Computed values

Task: estimate the r2SCAN on r2SCAN+rVV10 geometries result for a C atom (in C4H9S; bonded to 3 H and C) of reacted BuSH (split into C4H9S (on W) and H (on W)) on bare W(110) (coverage 0.88 per nm²) (remark: other products may be lower).
Answer: Bader charge of C (ground state) -0.03 e, Bader charge of C (with the core hole, counting its charge) -1.13 e and adsorbate's gain of Bader electrons with the core hole (which overstates the charge transfer) 0.35